Simulation summary

r2SCAN+rVV10 gives AlCl3 adsorbate on a clean wurtzite ZnO(10-10) slab (adsorbed without dissociation, 0.75/nm²) a d_min(Cl_ads-Zn_surf) of 2.35 Å, a d_min(Al_ads-O_surf) of 1.87 Å and a maximum change in Al–Cl bond length upon adsorption of 0.270 Å.